Computed values

[DFT (r2SCAN)] Zr-for-Rh substitution at the Σ5 (310)[001] symmetric tilt grain boundary in RhAl of CsCl type, most compressed Rh substitutional site, solute coverage 1/0.84 nm⁻² (remark: not checked against measurements): impurity segregation energy with respect to a substitutional lattice site in bulk RhAl (negative if bound) = -0.53 eV